First-principles data

CsAu2P (#63), (010)-oriented surface, 21.6 Å thick layer / rev-vdW-DF2 (remark: doubtful: it includes the strain energy of another functional's geometry) / surface energy per unit area: 0.24 J/m^2
ScCu2Si (Cmcm) / vdW-DF2 / average DOS within approximately ±0.4 eV of the Fermi level: 0.466 states/eV per atom
Ag2SiS3 (#36) / hybrid DFT (HSE06) / density: 4.357 g/cc / nearest-neighbor distance averaged over all atoms: 2.246 Å / unit-cell edge length a: 11.74 Å / unit cell dimension b: 7.026 Å / unit-cell parameter c: 6.283 Å / mean Si–neighbor distance (4 nearest neighbors): 2.146 Å [observed: Ag2SiS3 (monoclinic, P21/c): density = 4.3988 g/cm³ (calculated from X-ray cell)]
Ti5NbAl6 (#71), (001)-oriented surface, 17.8 Å thick layer / hybrid DFT (HSE06) / average DOS within approximately ±0.2 eV of the Fermi level: 0.493 states/eV per atom
TaSiTe (#129), nanosheet, 1 ML / MS-PBEl / computed electronic band gap: 0.00 eV
LaCe2Sn3Bi6 (C2/m) / PET-OMat-S (machine-learned potential) / bulk modulus K: 53 GPa
PtTeCl2 (#11), substitutional Sb on the Pt site, 1/8 substitution / r2SCAN+rVV10 / unit-cell edge length a: 7.574 Å / unit cell dimension b: 3.745 Å / unit-cell parameter c: 7.882 Å / doped-site bond distance d_avg, averaged over the 5 nearest neighbours: 2.921 Å / relative change in volume per atom: 1.940 %
K2MgH4 (I4/mmm), (001) surface, 13.4 Å film / hybrid DFT (HSE06) / IP: 4.22 eV
Sr2PdAg (#123), (110)-oriented surface, 10.6 Å thick layer / HISS / WF: 2.55 eV
tantala (#65), substitutional Ir on the Ta site, 1/8 substitution / DFT (r2SCAN) (remark: doubtful: differences from other cells or methods may come from unequal k-meshes, smearings or other settings) / highest spin moment of any atom: 0.824 μB
V2CrMn (#225), neutral N interstitial, 32-site supercell, all Δμ = 0 relative to the elemental phases / SevenNet-l3i5 (machine-learned potential) / E_f: -2.07 eV
CaRuAsF (#129), (100)-oriented surface, 8.1 Å thick layer / DFT (r2SCAN) / nearest-neighbor distance averaged over all atoms: 2.337 Å / film thickness t from the outermost nuclear positions: 6.330 Å / shortest interatomic contact: 2.278 Å
Zr3TaPt2Ge4 (#8) / DFT-PBEsol / enthalpy of formation: -0.78 eV/atom
BeZnMg6S8 (Amm2) / hybrid DFT (HSE06) / electron effective mass m*: 0.26 mₑ
Ti2W2CN (#119), (100)-oriented surface, 8.4 Å thick layer / DFT (r2SCAN) / surface energy per unit area: 2.21 J/m^2
TaIr3Al2 (#123) / hybrid DFT (HSE06) / average DOS within approximately ±0.4 eV of the Fermi level: 0.254 states/eV per atom
Ti2MoAl3 (#65) / r2SCAN+SOC / average DOS within approximately ±0.2 eV of the Fermi level: 0.673 states/eV per atom
NbNi2Al5 (#139), (100)-oriented surface, 5.9 Å thick layer / DFT (r2SCAN) / nearest-neighbor distance averaged over all atoms: 2.466 Å / film thickness t from the outermost nuclear positions: 4.168 Å / shortest interatomic contact: 2.325 Å
Ir3Zn (#187), (11-20)-oriented surface, 8.2 Å thick layer / hybrid DFT (HSE06) / WF: 4.63 eV
CuSbTe (#198), substitutional I on the Te site, 1/8 substitution / mBEEF (remark: doubtful: it includes the strain energy of another functional's geometry) / substitution energy E_sub: 0.61 eV
Ba2SrCa (P4mm), (110) surface, 13.5 Å film / DFT (r2SCAN) / average DOS within approximately ±0.2 eV of the Fermi level: 1.421 states/eV per atom
MgPt2Al (#139), substitutional In on the Mg site, 1/8 substitution / DFT (r2SCAN) / substitution energy E_sub: 1.52 eV
Sc4Al2As5Se (#1) / DFT-PBEsol / average DOS within approximately ±0.4 eV of the Fermi level: 0.344 states/eV per atom / Hill shear modulus: 43.16 GPa / E_VRH: 110.0 GPa / mixing energy relative to Sc6As5Se and Al6As5Se in the C2/m structure: 91.08 meV/atom / Hill-averaged Poisson ratio: 0.274 / longitudinal sound velocity vl (polycrystalline): 5.329 km/s
Yb9Si13Ge2 (#1), near configuration / PET-OMat-S (machine-learned potential) / E_int of the pair (< 0 for attraction): -0.228 eV